When antipolar orthorhombic (Pbca) Hf0.5Zr0.5O2 with Sr on 3.12% of the cation sites and compensating vacancies on 1.56% of the O sites (clamped to the polar phase's (111) plane at -1% biaxial strain, in its own lowest orientation, one quasi-random Zr16Hf15SrO63 cell) is calculated with r2SCAN+rVV10 (remark: not checked against measurements), the relative energy with respect to the ferroelectric Pca2_1 film is -20.2 meV per formula unit.
When antipolar orthorhombic Pbca HfO2 with a scandium cation fraction of 6.25% and a compensating oxygen-vacancy concentration of 1.56% of O sites (in-plane lattice fixed to the polar phase's (001) plane at -1% biaxial strain, most stable orientation of this phase, one Hf30Sc2O63 special quasirandom structure) is calculated with r²SCAN (remark: not checked against measurements), the relative energy with respect to the ferroelectric Pca2_1 film is -18.1 meV per formula unit.
When centrosymmetric orthorhombic (Pbcn) HfO2 with Gd dopants on 6.25% of the metal sites and dopant-compensating vacancies on 1.56% of the O sites (in-plane lattice fixed to the polar phase's (111) plane at +3% biaxial strain, most stable orientation of this phase, one Hf30Gd2O63 special quasirandom structure) is calculated with HSE06 on r2SCAN+rVV10 geometries (remark: not checked against measurements), the relative energy with respect to the ferroelectric Pca2_1 film is 5.4 meV per formula unit.
When polar orthorhombic (Pca21) HfO2 with Sc on 12.5% of the cation sites and compensating vacancies on 3.12% of the O sites (clamped to the polar phase's (111) plane at +2% biaxial strain, in its own lowest orientation, one quasi-random Hf28Sc4O62 cell) is calculated with LDA (remark: not checked against measurements), the relative energy with respect to the ferroelectric Pca2_1 film is 0.0 meV per formula unit.
When Ba-doped, O-deficient tetragonal Hf0.5Zr0.5O2 (P42/nmc) with Ba on 3.12% of cation sites and compensating vacancies on 1.56% of O sites (in-plane lattice fixed to the polar phase's (001) plane at +3% biaxial strain, most stable orientation of this phase, one Zr16Hf15BaO63 special quasirandom structure) is calculated with GGA-PBEsol (remark: the same calculation in r2SCAN+rVV10 missed its lab check; the tetragonal cell is distorted, and is tetragonal only on average), the relative energy with respect to the ferroelectric Pca2_1 film is 41.3 meV per formula unit.
We ran LDA on antipolar orthorhombic (Pbca) HfO2 with Y on 6.25% of the cation sites and compensating vacancies on 1.56% of the O sites (clamped to the polar phase's (001) plane at -1% biaxial strain, in its own lowest orientation, one quasi-random Hf30Y2O63 cell) (remark: not checked against measurements) and found that its relative energy with respect to the ferroelectric Pca2_1 film is -13.4 meV per formula unit.
When centrosymmetric orthorhombic (Pbcn) HfO2 with La dopants on 6.25% of the metal sites and dopant-compensating vacancies on 1.56% of the O sites (in-plane lattice fixed to the polar phase's (001) plane at -3% biaxial strain, most stable orientation of this phase, one Hf30La2O63 special quasirandom structure) is calculated with GGA-PBEsol (remark: not checked against measurements), the relative energy with respect to the ferroelectric Pca2_1 film is 15.7 meV per formula unit.
We ran LDA on polar orthorhombic (Pca21) ZrO2 with La on 6.25% of the cation sites and compensating vacancies on 1.56% of the O sites (clamped to the polar phase's (111) plane at +2% biaxial strain, in its own lowest orientation, one quasi-random Zr30La2O63 cell) (remark: not checked against measurements) and found that its relative energy with respect to the ferroelectric Pca2_1 film is 0.0 meV per formula unit.